Formula; Symmetry; Functional; Remark; Result
C2H8N4O6Zn; P-1; r2SCAN+rVV10; -; "dE_g/dP -23.1 meV/GPa; theoretical volumetric deformation potential of the energy gap 0.42 eV; theoretical V(∂E_g^dir/∂V) 0.95 eV; bulk modulus of elasticity 18.3 GPa"
alluaudite-type NaCo3(HAsO4)2(AsO4); -; r2SCAN+U; -; "dE_g/dP 17.3 meV/GPa; theoretical volumetric deformation potential of the energy gap -1.84 eV; theoretical V(∂E_g^dir/∂V) -1.92 eV; relative change in magnetic moment per unit volumetric strain, (dM/M)/(dV/V) 0.01; bulk modulus of elasticity 106 GPa"
Ba2LaFeO6; Fm-3m; r2SCAN+U; -; "dE_g/dP 44.8 meV/GPa; theoretical volumetric deformation potential of the energy gap -5.87 eV; theoretical V(∂E_g^dir/∂V) -5.87 eV; relative change in magnetic moment per unit volumetric strain, (dM/M)/(dV/V) 0.67; bulk modulus of elasticity 131 GPa"
Zn3Sb4O6F6; I-43m; r2SCAN; -; "dE_g/dP -57.1 meV/GPa; theoretical volumetric deformation potential of the energy gap 4.64 eV; theoretical V(∂E_g^dir/∂V) 4.01 eV; bulk modulus of elasticity 81.3 GPa"
Ba2CaMg3F12; R-3m; r2SCAN; -; "dE_g/dP 84.3 meV/GPa; theoretical volumetric deformation potential of the energy gap -5.86 eV; theoretical V(∂E_g^dir/∂V) -5.53 eV; bulk modulus of elasticity 69.4 GPa"
Li4Sr3Ge2N6; C2/m; r2SCAN; -; "dE_g/dP 52.7 meV/GPa; theoretical volumetric deformation potential of the energy gap -4.79 eV; bulk modulus of elasticity 90.8 GPa"
C12H12CoN8; P21/c; r2SCAN+rVV10; -; "dE_g/dP 11.3 meV/GPa; theoretical volumetric deformation potential of the energy gap -0.22 eV; theoretical V(∂E_g^dir/∂V) -0.38 eV; relative change in magnetic moment per unit volumetric strain, (dM/M)/(dV/V) -0.02; bulk modulus of elasticity 19.9 GPa"
ZnInF5; C2/c; r2SCAN; -; "dE_g/dP 7.3 meV/GPa; theoretical volumetric deformation potential of the energy gap -0.72 eV; theoretical V(∂E_g^dir/∂V) -0.45 eV; bulk modulus of elasticity 98.8 GPa"
orthorhombic perovskite SmScO3; -; r2SCAN; 4f levels left out; "dE_g/dP 11.0 meV/GPa; theoretical volumetric deformation potential of the energy gap -1.94 eV; theoretical V(∂E_g^dir/∂V) -1.94 eV; bulk modulus of elasticity 177 GPa"
Sr2FeTeO6; P-1; r2SCAN+U; -; "dE_g/dP 8.3 meV/GPa; theoretical volumetric deformation potential of the energy gap -1.12 eV; relative change in magnetic moment per unit volumetric strain, (dM/M)/(dV/V) 0.05; bulk modulus of elasticity 134 GPa"
FeSi4As4; P1; r2SCAN; -; "dE_g/dP 6.4 meV/GPa; theoretical volumetric deformation potential of the energy gap -0.64 eV; theoretical V(∂E_g^dir/∂V) -1.06 eV; bulk modulus of elasticity 99.4 GPa"
3R-AgCrO2; -; r2SCAN+U; -; "dE_g/dP 9.5 meV/GPa; theoretical volumetric deformation potential of the energy gap -1.50 eV; theoretical V(∂E_g^dir/∂V) 0.13 eV; relative change in magnetic moment per unit volumetric strain, (dM/M)/(dV/V) 0.28; bulk modulus of elasticity 158 GPa"